Simulation summary

MACE-MPA-0 (machine-learned potential) gives Fe4Co2PdNi (space group P4mm) (remark: doubtful: it relaxed to a cell whose proportions differ from the given one's by over 8%) a volume of 12.3 Å³/atom.
DFT-r2SCAN predicts that Y3Ni2AuAl3 (space group P-62m) has a calculated band gap of 0.00 eV.